Simulation summary

| Compound | System | Functional | Remark | Calculated energy gap E_g of the thin slab with its surface states prior to the reaction [eV] | Calculated electronic gap of the thin product slab (surface states included, no gas-phase products present) [eV] |
|---|---|---|---|---|---|
| amorphous SiO₂ terminated by -OSi(CH₃)₃ at 2.1 nm⁻² and -OH at 2.1 nm⁻² | etch step (*O)3Si(OH) + HCl(g) → (*O)3SiCl + H2O(g) (HCl replacing OH), Si site, reactant r(Si-O) = 1.60, 1.61, 1.62, 1.65 Å, rupture of the 1.62 Å bond, A_cell = 1.45 nm² | r²SCAN+rVV10 | one patch of a glass that a learned potential made; one site of one small amorphous model | 5.60 | 5.66 |